r²SCAN ΔSCF on r²SCAN+rVV10 geometries gives a surface Zn atom (bonded to 4 O; 1.4 Å below the adsorbate-free surface's top heavy atom) beside intact adsorbed ZnEt2 on hydroxylated wurtzite ZnO(0001) surface with 5.6 OH per nm² in bridge sites (adsorbed at an areal density of 0.92/nm²) (remark: its lab check passed, but had no case like this; the slab has an unscreened polarization field; at best metastable, as a reacted form is lower; a bond of the surface opens) a final-state contribution to the Zn 2p3/2 core-level shift relative to the substrate peak of 0.14 eV.